formula	space group	system	functional	remark	formation energy [eV per atom]	experiment
Fe$_6$NbGe$_4$Si$_2$	P6/mmm, hexagonal	-	PET-OMat-S (machine-learned potential)	-	-0.27	-
CsCl-type PdY	-	-	HSE06	doubtful: it includes the strain energy of another functional's geometry	-1.03	PdY (phase not stated): formation enthalpy = -190 kJ/mol, or -0.984 eV/atom (298 K, high temperature calorimetry)
HgNi$_2$AgSc$_4$	R$\bar{3}$m, rhombohedral	-	r2SCAN	-	-0.37	-
CI$_3$F	Pnma, orthorhombic	-	HSE06+D3(BJ)	doubtful: it includes the strain energy of another functional's geometry	-0.30	-
MnCdNa$_2$Cl$_6$	R3, rhombohedral	-	PET-OMat-S (machine-learned potential)	-	-1.54	-
C$_{14}$H$_8$S$_2$	P2$_1$/c, monoclinic	-	PBEsol+D3	doubtful: it includes the strain energy of another functional's geometry	0.04	-
Co$_2$TiSc	P4/mmm, tetragonal	-	optB86b-vdW	doubtful: it includes the strain energy of another functional's geometry	-0.43	-
ZrTeSe	P1, triclinic	P1 configuration, 54% heteroatomic pairs	PET-MAD-S 1.6 (machine-learned potential)	-	-1.18	-
HfPtVS6	P312	-	r2SCAN+D3(BJ)	-	-1.07	-
CuYS$_2$	P3m1, trigonal	-	r2SCAN	-	-1.63	-
AlAuHf$_2$	I4/mmm, tetragonal	-	rSCAN	-	-0.43	-
Ga$_5$FeTa	P4/mmm, tetragonal	-	PBEsol	-	-0.16	-
CoAg6Al	P4/mmm	-	PET-OMat-S (machine-learned potential)	-	0.12	-
TcAgF6	R-3	-	PBEsol	-	-1.76	-
C$_{32}$H$_{26}$P$_2$O$_4$	P$\bar{1}$, triclinic	-	rVV10	-	-0.20	-
Cd$_2$AgMgTe$_4$	Ama2, orthorhombic	-	r2SCAN+SOC	doubtful: it includes the strain energy of another functional's geometry	-0.50	-
Ca$_2$TeSO$_8$	P$\bar{4}$m2, tetragonal	-	SevenNet-l3i5 (machine-learned potential)	-	-1.85	-
PS3F	Pc	-	r2SCAN+D3(BJ)	-	-0.80	-
Pt$_2$Re	I4$_1$/amd, tetragonal	-	OFR2	doubtful: it includes the strain energy of another functional's geometry	-0.03	-
TlScK$_2$I$_6$	R3, rhombohedral	-	PET-MAD-S 1.6+D3(BJ) (machine-learned potential)	-	-1.61	-
MoZr$_2$Ge$_2$	P4/mbm, tetragonal	-	r2SCAN+D3(BJ)-ATM	-	-0.77	-
Sc$_4$As$_2$SbSe	P2/m, monoclinic	-	PET-OMat-S (machine-learned potential)	-	-1.33	-
Ga3Al2As2Sb3	I-4m2	-	MACE-MPA-0 (machine-learned potential)	-	-0.24	-
Ni$_2$Ir$_3$La	P6/mmm, hexagonal	-	PBEsol	-	-0.40	-